Calculated properties

crystal, space group, system, method, remark, result
amorphous Zr2Al2O7 with one added In atom, -, "q = 0, ensemble mean over amorphous models, lowest-energy site in each", r²SCAN, this method missed its lab check; a learned potential made the glass; charge or spin leaves the guest in some cells, first-neighbour distance of the In atom 2.21 Å
amorphous In2O3 with one added In atom, -, "q = +3, ensemble mean over amorphous models, lowest-energy site in each", r²SCAN, this method missed its lab check; a learned potential made the glass, first-neighbour distance of the In atom 2.04 Å
aluminum arsenide, F-43m, "In substituting for Al at the Al core of a 90° Shockley partial, Burgers vector 1/6⟨112⟩, line along ⟨110⟩, glide plane (111), core structure: glide set, with the double-period reconstruction, one defect per 16.1 Å of line", r²SCAN, -, "nearest-neighbour distance of In in the bulk, charge state 0 2.60 Å; Löwdin charge of In in the bulk, charge state 0 0.29 e; ΔV_rel (bulk, q = 0) 9.7 Å^3"